Simulation summary

Within rev-vdW-DF2, the reaction SiH$_{3}$N(CH$_{3}$)$_{2}$* → SiH$_{2}$N(CH$_{3}$)$_{2}$* + H* on Ni/Si-terminated NiSi(111) with 1.9 dmap (1-dimethylamino-2-propoxide) per nm² preadsorbed (1.54 nm² cell, dmap: 1-dimethylamino-2-propoxide) (remark: this method missed its lab check on clean surfaces' barriers; the layer has a lower arrangement that the search missed; any barrier to entering the layer is left out) is found to have a transition-state energy relative to the gas-phase reactant of -0.89 eV.
Within rev-vdW-DF2, hydrogen loss from adsorbed HCOOH (HCOOH* → HCOO* + H*) on the Ir(111) slab carrying 1.9 preadsorbed C5H4Me groups per nm² (1.61 nm² surface supercell) (remark: this method missed its lab check on clean surfaces' barriers; any barrier to entering the layer is left out) is found to have a transition-state energy relative to the gas-phase reactant of -0.46 eV.
Within r2SCAN+rVV10//rev-vdW-DF2, the reaction SiH$_{3}$N(CH$_{3}$)$_{2}$* → N(CH$_{3}$)$_{2}$* + SiH$_{3}$* on Si-terminated tetragonal MoSi$_{2}$(112) precovered with 14.5 F per nm² (1.24 nm² surface supercell) (remark: the same calculation in rev-vdW-DF2 missed its lab check on clean surfaces' barriers; the layer has a lower arrangement that the search missed; the barrier may be too high, as the path starts above the reactants' lowest state; the surface itself rearranges; the layer rearranges into a higher form than its reference, and a lower one may exist; may include a further rebuilding of the surface) is found to have a transition-state energy relative to the gas-phase reactant of 2.04 eV and a coverage-induced shift of the transition-state energy from its clean-surface value, both relative to the gas phase of 2.92 eV.
the reaction Mo(CH2CHCH2)Cp(CO)2* → Mo(cyclo[CCHCHCHCH])(CH2CHCH2)(CO)2* + H* on Mo(110) precovered with 9.1 CO per nm² (1.75 nm² surface supercell) was studied in RPBE//rev-vdW-DF2 (remark: the barrier may be far too high, as the path may not begin at the reactant's lowest pose; any barrier to entering the layer is left out), where its transition-state energy relative to the gas-phase reactant equals 3.90 eV.
Within r2SCAN+rVV10//rev-vdW-DF2, the reaction CH3CH(CH3)OH* → CH3C(CH3)OH* + H* on Rh(111) precovered with 9.9 F per nm² (1.01 nm² cell) (remark: the same calculation in rev-vdW-DF2 missed its lab check on clean surfaces' barriers; the barrier may be too high, as the path starts above the reactants' lowest state; any barrier to entering the layer is left out; only an estimate, as no saddle converged; the slab's lower magnetic state isn't used) is found to have a transition-state energy relative to the gas-phase reactant of -0.74 eV.
Within RPBE//rev-vdW-DF2, the reaction Ru(Me-amd)2(CO)2* → Ru(CH3NC(CH3)NCH2)(Me-amd)(CO)2* + H* on Ru(10-15) precovered with 1.8 Me-amd per nm² (1.69 nm² cell, Me-amd: N,N'-dimethylacetamidinate) is found to have a transition-state energy relative to the gas-phase reactant of 1.76 eV.
Within optB88-vdW//rev-vdW-DF2, H loss from SiH$_{3}$N(CH$_{3}$)$_{2}$* to form SiH$_{2}$N(CH$_{3}$)$_{2}$* and H* on the Si-terminated (111) facet of C54-type TiSi$_{2}$ already bearing 5.9 I adatoms per nm² (1.36 nm² surface supercell) (remark: the same calculation in rev-vdW-DF2 missed its lab check on clean surfaces' barriers; the layer has a lower arrangement that the search missed; the saddle has no imaginary mode on a rigid slab; the surface itself rearranges; any barrier to entering the layer is left out) is found to have a transition-state energy relative to the gas-phase reactant of 0.43 eV.
the decomposition of surface-bound Si$_{2}$Cl$_{6}$ to surface-bound SiCl$_{2}$SiCl$_{3}$ and Cl on Si-terminated CoSi$_{2}$(111) bearing an EtCp precoverage of 2.7 per nm² (1.49 nm² surface supercell) was studied in RPBE//rev-vdW-DF2 (remark: the barrier may be too high, as the path starts above the reactants' lowest state; the layer rearranges into a higher form than its reference, and a lower one may exist; the barrier may be too low, as DFT didn't follow the whole path), where its transition-state energy relative to the gas-phase reactant equals 3.08 eV.